Simulation summary

Formula  System  Theory  Remark  Result
freestanding (110)-oriented rutile TiO2 (P42/mnm) film 6 cation layers thick  2x1 cell, bare film, Dy-doped at 2 Ti sites with 1 O vacancy, cell area 38 Å², dopants in the 2nd cation layer  LDA on r2SCAN+rVV10 geometries  not checked against measurements  solution energy (taking up bixbyite Dy2O3 and giving off rutile TiO2) 0.553 eV per Dy; dopant-induced shift in the vacuum-level step ΔE_vac (dopant side minus far side) 0.30 eV
InGaZnO4 (amorphous, low density, 4.75 g/cm³)  O atom (neighbours In at 2.01 Å (which has 5 O), In at 2.09 Å (6 O), In at 2.11 Å (6 O)), quenched structure 6, no defects, broadening of 1 eV, energy axis shifted so the ZnO peak matches experiment  r2SCAN with a full core hole  not checked against measurements; a learned potential made the glass  peak absorption cross section at the oxygen K edge (1st peak out of 2) 1.09 Mb; O K-edge XAS intensity at the top of peak 2 of 2 (as a cross section) 0.66 Mb